{"compound": "YLi2RbCl6", "space_group": "R-3", "system": "shear strain of +3.6% between the [0001] and [1-100] directions", "method": "HSE06", "lowest optical phonon at the zone centre (negative if imaginary) [cm⁻¹]": 40.22}
{"compound": "Al5CuTi2", "space_group": "Cmmm", "method": "PET-MAD-S 1.6 (machine-learned potential)", "lowest optical phonon at the zone centre (negative if imaginary) [cm⁻¹]": 138.2}
{"compound": "BiRb2CsF6", "space_group": "R3", "method": "SevenNet-0 (machine-learned potential)", "lowest optical phonon at the zone centre (negative if imaginary) [cm⁻¹]": 50.24}
{"compound": "PbZnP2", "space_group": "I-42d", "method": "PET-OMat-S+D3(BJ) (machine-learned potential)", "lowest optical phonon at the zone centre (negative if imaginary) [cm⁻¹]": 56.15}
{"compound": "LiTiRhPb", "space_group": "F-43m", "method": "PBEsol", "lowest optical phonon at the zone centre (negative if imaginary) [cm⁻¹]": 164.6, "mean electronic relative permittivity": 22.76, "long-wavelength refractive index (mean over directions)": 4.770, "birefringence (extraordinary less ordinary index)": 0.000}
{"compound": "PtRhCaO6", "space_group": "P312", "method": "PET-OMat-S (machine-learned potential)", "lowest optical phonon at the zone centre (negative if imaginary) [cm⁻¹]": 162.8}
{"compound": "AlCu2Hf", "space_group": "Fm-3m", "system": "same cell size and shape as TiCu2Al", "method": "PET-OMat-S (machine-learned potential)", "lowest optical phonon at the zone centre (negative if imaginary) [cm⁻¹]": 163.1}
{"compound": "Ti2Ru3Al", "space_group": "P4/mmm", "system": "+3.6% biaxial strain in the (001) plane", "method": "HSE06", "lowest optical phonon at the zone centre (negative if imaginary) [cm⁻¹]": 107.5}
{"compound": "OsV2", "space_group": "P-3m1", "system": "same cell size and shape as Nb2Os", "method": "PBEsol", "lowest optical phonon at the zone centre (negative if imaginary) [cm⁻¹]": 94.09}
{"compound": "CuBC4N4 (copper(I) tetracyanoborate)", "space_group": "P-43m", "method": "BLYP", "lowest optical phonon at the zone centre (negative if imaginary) [cm⁻¹]": 88.13, "mean electronic relative permittivity": 3.035, "long-wavelength refractive index (mean over directions)": 1.742, "birefringence (extraordinary less ordinary index)": 0.000}
{"compound": "Bi2Ca", "space_group": "P21/m", "system": "same cell size and shape as CaSb2", "method": "MACE-MPA-0 (machine-learned potential)", "lowest optical phonon at the zone centre (negative if imaginary) [cm⁻¹]": 33.21}
{"compound": "CoCN2", "space_group": "P63/mmc", "method": "HSE06", "lowest optical phonon at the zone centre (negative if imaginary) [cm⁻¹]": 77.78}
{"compound": "GaCl", "space_group": "Cmcm", "system": "+1.6% uniaxial strain along [001], other dimensions held", "method": "r²SCAN+D3(BJ)", "remark": "doubtful: it relaxed to a cell whose proportions differ from the given one's by over 8%", "lowest optical phonon at the zone centre (negative if imaginary) [cm⁻¹]": 62.51}
{"compound": "PtS2Cl2", "space_group": "C2/m", "method": "HSE06+D3", "lowest optical phonon at the zone centre (negative if imaginary) [cm⁻¹]": 99.00}
{"compound": "Cd2RbCsP2", "space_group": "P4mm", "system": "biaxial ε∥ = -0.8%, (001) plane", "method": "r2SCAN", "lowest optical phonon at the zone centre (negative if imaginary) [cm⁻¹]": 60.68}
{"compound": "CoAgP", "space_group": "F-43m", "system": "same cell size and shape as RhCoP", "method": "r2SCAN", "lowest optical phonon at the zone centre (negative if imaginary) [cm⁻¹]": 247.3}
{"compound": "NiCo2Ru2", "space_group": "P2/m", "method": "PBEsol", "lowest optical phonon at the zone centre (negative if imaginary) [cm⁻¹]": 90.96}
{"compound": "PbCsCO3F", "space_group": "P-6m2", "system": "biaxial ε∥ = +1%, (0001) plane", "method": "r2SCAN", "lowest optical phonon at the zone centre (negative if imaginary) [cm⁻¹]": -80.80}
{"compound": "BaAgBiTe3", "space_group": "P21/m", "method": "PBEsol", "lowest optical phonon at the zone centre (negative if imaginary) [cm⁻¹]": 23.84}
{"compound": "Mg2CdZn2Te5", "space_group": "R3m", "method": "PBEsol", "lowest optical phonon at the zone centre (negative if imaginary) [cm⁻¹]": 20.36}
{"compound": "Cd2SnO4 (cadmium stannate)", "space_group": "Pbam", "method": "HSE06", "lowest optical phonon at the zone centre (negative if imaginary) [cm⁻¹]": 76.84}
{"compound": "AlRhZrMg", "space_group": "F-43m", "method": "PBEsol", "lowest optical phonon at the zone centre (negative if imaginary) [cm⁻¹]": 161.0}
{"compound": "Cd2MgSTe2", "space_group": "P3m1", "method": "PET-MAD-S 1.6 (machine-learned potential)", "lowest optical phonon at the zone centre (negative if imaginary) [cm⁻¹]": 27.42}
{"compound": "YTlTe2", "space_group": "R3m", "system": "same cell size and shape as TlBiTe2", "method": "LDA", "lowest optical phonon at the zone centre (negative if imaginary) [cm⁻¹]": 46.66}